Computed values

Task: estimate the HISS result for the Al4PAsSb2(11-20) surface in P3m1 (t_film = 10.3 Å).
Answer: ionization potential 5.57 eV

Task: estimate the HISS result for the Bi2O3(010) surface in Pbcn (t_film = 7.8 Å).
Answer: ionization potential 5.89 eV

Task: estimate the HSE result for the (110) surface of Rb3BAs2 in C2/c (6.5 Å film).
Answer: ionization potential 2.94 eV

Q: What does HSE give for the CdCs2GeTe4(100) surface in I-42m (t_film = 4.5 Å)?
A: The ionization potential is 5.45 eV.

Q: What does GGA-PBEsol give for the NaAsS2(001) surface in C2/c (t_film = 5.5 Å)?
A: The ionization potential is 5.29 eV.

Task: estimate the optB88-vdW result for the InCuAg2Se4(100) surface in I-42m (t_film = 3.6 Å).
Answer: ionization potential 6.00 eV

Task: estimate the GGA-PBEsol result for the NbAlO4(001) surface in P2/c (t_film = 4.9 Å).
Answer: ionization potential 6.88 eV

Q: What does HSE give for the AcOCl(100) surface in P4/nmm (t_film = 4.2 Å)?
A: The ionization potential is 7.50 eV.

Task: estimate the optPBE-vdW result for the (010) surface of AgBi2O3F in P21/m (8.9 Å film).
Answer: ionization potential 5.29 eV

Q: What does HISS+SOC give for the TlCs2Sb(100) surface in Imm2 (t_film = 11.5 Å)?
A: The ionization potential is 2.24 eV.

Task: estimate the r²SCAN result for the Al2In2AsSb3(11-20) surface in P3m1 (t_film = 4.4 Å).
Answer: ionization potential 5.48 eV

Q: What does r²SCAN give for an isolated sheet of AuAgCl4?
A: The ionization potential is 7.00 eV.